PBEsol on HSE06 geometries run on β-Si3N4 (P63/m), O on N's site next to interstitial O, charge 0, spin 1/2, on the N site with 3 Si at a mean 1.73 Å, about Cs symmetry, nucleus: N with 3 Si at 1.74 Å, 2.63 Å from the atom with the most spin finished: isotropic ¹⁴N hyperfine coupling a = 0.25 MHz, axial ¹⁴N hyperfine coupling b (A∥ = a + 2b) = 1.26 MHz, quadrupole coupling eQVzz/h of ¹⁴N = -2.42 MHz, net spin on the atom (in its Voronoi cell) = 0.021 electrons
DD-PBE0 on HSE06 geometries run on orthorhombic Si2N2O (Cmc21), Ge substituting for Si, charge -1, spin 1/2, about C1 symmetry, nucleus: N with 2 Si at 1.66 to 1.67 Å and 1 Ge at 1.95 Å, 1.95 Å from the atom with the most spin (remark: this charge is never the stable one) finished: isotropic ¹⁴N hyperfine coupling a = 76.3 MHz, axial ¹⁴N hyperfine coupling b (A∥ = a + 2b) = 8.09 MHz, quadrupole coupling eQVzz/h of ¹⁴N = -1.97 MHz, net spin on the atom (in its Voronoi cell) = 0.178 electrons
r2SCAN on HSE06 geometries run on wurtzite AlN (P63mc), interstitial Al, charge 0, spin 1/2, about Cs symmetry, nucleus: N with 5 Al at 1.94 to 2.12 Å, 3.82 Å from the atom with the most spin, mean of 2 alike (remark: in a test radical the isotropic part was over 25% off the all-electron value) finished: isotropic ¹⁴N hyperfine coupling a = 19.0 MHz, axial ¹⁴N hyperfine coupling b (A∥ = a + 2b) = 0.97 MHz
HSE06 run on BN (F-43m), vacancy of B, charge 0, spin 3/2, about Td symmetry, nucleus: N with 4 B at 1.56 to 1.58 Å, 2.45 Å from the atom with the most spin, mean of 12 alike finished: isotropic ¹⁴N hyperfine coupling a = 2.25 MHz, axial ¹⁴N hyperfine coupling b (A∥ = a + 2b) = 0.84 MHz, quadrupole coupling eQVzz/h of ¹⁴N = 0.20 MHz, field-gradient asymmetry η = 0.01, net spin on the atom (in its Voronoi cell) = 0.038 electrons, net s spin on the atom (in its PAW sphere) = 0.003 electrons
PBEsol on HSE06 geometries run on wurtzite GaN (P63mc), Sb on N's site, charge +2, spin 1, about C1 symmetry, nucleus: N with 4 Ga at 1.91 to 1.98 Å, 3.17 Å from the atom with the most spin (remark: the ground state is unsure) finished: isotropic ¹⁴N hyperfine coupling a = 4.68 MHz, axial ¹⁴N hyperfine coupling b (A∥ = a + 2b) = 2.34 MHz, quadrupole coupling eQVzz/h of ¹⁴N = 0.69 MHz, net spin on the atom (in its Voronoi cell) = 0.093 electrons